Simulation summary

InGaZnO₄ in P2/m, No. 10, Li_Zn center, chemically ordered cations, lowest-energy relaxed structure in each charge state by DD-r2SCAN (remark: the supercell may bias an open shell's anisotropy; not checked against measurements) -> sensitivity of the defect formation energy to biaxial tensile strain in the (001) plane, charge state +1, electron chemical potential at the VBM 52 meV/%, formation energy strain slope, uniaxial tension ∥ [100], q = +1, EF − E_VBM = 0 3 meV/%
baddeleyite-type HfO₂, N_O–C_O pair, ground-state structure at each charge state q by HSE06 (remark: the supercell may bias an open shell's anisotropy; not checked against measurements) -> sensitivity of the defect formation energy to biaxial tensile strain in the (001) plane, charge state +2, electron chemical potential at the VBM -38 meV/%, formation energy strain slope, uniaxial tension ∥ [100], q = +2, EF − E_VBM = 0 -3 meV/%